{"compound": "Sr3Al2SnO9", "space_group": "P-3m1", "method": "DFT-PBEsol", "c44 [GPa]": 89.62, "ν_H": 0.270}
{"compound": "MgZr3Co2", "space_group": "P4/mmm", "method": "EAM (force field)", "c44 [GPa]": 63.15, "ν_H": 0.343, "aggregate compressional wave velocity V_P [km/s]": 5.112, "polycrystalline shear wave velocity [km/s]": 2.498, "Debye temperature from elastic constants [K]": 318.2}
{"compound": "SnAg2BeTe4", "space_group": "I-4", "method": "PET-OMat-S (machine-learned potential)", "c44 [GPa]": 22.49, "highest phonon frequency at q = 0 for the cell used in the calculation [1/cm]": 415.0, "ν_H": 0.322, "aggregate compressional wave velocity V_P [km/s]": 3.325, "polycrystalline shear wave velocity [km/s]": 1.703, "Debye temperature from elastic constants [K]": 180.9}
{"compound": "Zn2Pd4Ca", "space_group": "I4/mmm", "method": "PET-OMAD-S (machine-learned potential)", "c44 [GPa]": 28.53, "highest phonon frequency at q = 0 for the cell used in the calculation [1/cm]": 224.2, "ν_H": 0.404}
{"compound": "Ni7Ti5", "space_group": "P-3m1", "method": "MEAM (force field)", "c44 [GPa]": 37.39, "ν_H": 0.344, "aggregate compressional wave velocity V_P [km/s]": 5.733, "polycrystalline shear wave velocity [km/s]": 2.798, "Debye temperature from elastic constants [K]": 398.1}
{"compound": "Ga3RhSc3Si2", "space_group": "P-62m", "method": "PET-OMat-S (machine-learned potential)", "c44 [GPa]": 77.40, "ν_H": 0.259, "aggregate compressional wave velocity V_P [km/s]": 5.807, "polycrystalline shear wave velocity [km/s]": 3.314, "Debye temperature from elastic constants [K]": 425.0}
{"compound": "RuSc6Ge2", "space_group": "P-62m", "method": "PET-MAD-S 1.6 (machine-learned potential)", "c44 [GPa]": 52.78, "ν_H": 0.285, "aggregate compressional wave velocity V_P [km/s]": 5.252, "polycrystalline shear wave velocity [km/s]": 2.882, "Debye temperature from elastic constants [K]": 349.9}
{"compound": "CaSnN2", "space_group": "R-3m", "method": "PET-OMAD-S (machine-learned potential)", "c44 [GPa]": 83.48, "ν_H": 0.241, "aggregate compressional wave velocity V_P [km/s]": 6.744, "polycrystalline shear wave velocity [km/s]": 3.941, "Debye temperature from elastic constants [K]": 554.7}
{"compound": "Co2Fe2Mn", "space_group": "P3m1", "method": "PET-OMat-S (machine-learned potential)", "c44 [GPa]": 100.9, "ν_H": -0.032}
{"compound": "Ca2Au2PSb", "space_group": "P3m1", "method": "PET-OMat-S (machine-learned potential)", "c44 [GPa]": 22.17, "ν_H": 0.298, "aggregate compressional wave velocity V_P [km/s]": 3.466, "polycrystalline shear wave velocity [km/s]": 1.860, "Debye temperature from elastic constants [K]": 215.4}
{"compound": "SnLaSe", "space_group": "I4/mmm", "method": "PET-OMAD-S (machine-learned potential)", "c44 [GPa]": 19.07, "ν_H": 0.281, "aggregate compressional wave velocity V_P [km/s]": 3.667, "polycrystalline shear wave velocity [km/s]": 2.023, "Debye temperature from elastic constants [K]": 221.8}
{"compound": "Ag2CuSbSe4", "space_group": "I-42m", "method": "MACE-MPA-0 (machine-learned potential)", "c44 [GPa]": 15.43, "ν_H": 0.392, "aggregate compressional wave velocity V_P [km/s]": 3.284, "polycrystalline shear wave velocity [km/s]": 1.385, "Debye temperature from elastic constants [K]": 155.9}
{"compound": "Cu4Ni2Pt", "space_group": "R3m", "method": "PET-OMat-S (machine-learned potential)", "c44 [GPa]": 54.26, "ν_H": 0.322}
{"compound": "AlIn4As5", "space_group": "I-4", "method": "DFT-PBEsol", "c44 [GPa]": 37.78, "ν_H": 0.290, "calculated Vickers hardness (empirical relation) [GPa]": 4.310, "aggregate compressional wave velocity V_P [km/s]": 4.266, "polycrystalline shear wave velocity [km/s]": 2.320, "Debye temperature from elastic constants [K]": 257.0}
{"compound": "CaIr2RhAl4", "space_group": "R-3m", "method": "PET-OMat-S (machine-learned potential)", "c44 [GPa]": 50.33, "ν_H": 0.248, "aggregate compressional wave velocity V_P [km/s]": 4.647, "polycrystalline shear wave velocity [km/s]": 2.689, "Debye temperature from elastic constants [K]": 345.1}
{"compound": "AgV4S8", "space_group": "I-4m2", "method": "MACE-MPA-0 (machine-learned potential)", "c44 [GPa]": 30.62, "ν_H": 0.298, "aggregate compressional wave velocity V_P [km/s]": 4.627, "polycrystalline shear wave velocity [km/s]": 2.482, "Debye temperature from elastic constants [K]": 312.6}